DFT results

InGa2Al5N8 (P-42m) by PET-OMat-S (machine-learned potential) -> G_Hill 108.8 GPa, E_VRH 270.4 GPa, stiffness matrix element C11 268.7 GPa, stiffness matrix element C12 127.3 GPa, stiffness matrix element C13 131.8 GPa, stiffness matrix element C33 257.0 GPa
zinc-blende ZnS (F-43m), -0.5% biaxial strain in the (111) plane by DFT-LDA -> strain-induced change in total energy 0.500 meV/atom, average in-plane normal stress (+ tensile, − compressive) -0.867 GPa
Zr2VN3 (C2/m), -1% biaxial strain in the (001) plane by GGA-PBEsol -> maximum distance from N to its first-shell neighbors 2.359 angstrom, lattice strain perpendicular to the (001) planes 0.429 %
AlAs₈Ga₇ (Cm), -1% equibiaxial strain in (100) by HSE06@PBE -> calculated direct gap Eg,dir 1.053 eV